With DFT-PBEsol, we obtain for MgKAsO₄ (I4̄) a volumetric mass density of 2.723 g/cc, an average nearest-neighbour interatomic distance of 1.883 Å, an a of 5.591 Å, a unit-cell edge length c of 7.895 Å and an average of the 4 shortest interatomic distances from the K site of 2.704 Å.

With DFT-r2SCAN, we obtain for Mg₃TeSe₂ (Immm) a volumetric mass density of 4.435 g/cc, an average nearest-neighbour interatomic distance of 2.738 Å, an a of 3.973 Å, a unit-cell edge length b of 5.651 Å, a unit-cell edge length c of 11.96 Å and an average of the 6 shortest interatomic distances from the Te site of 2.900 Å.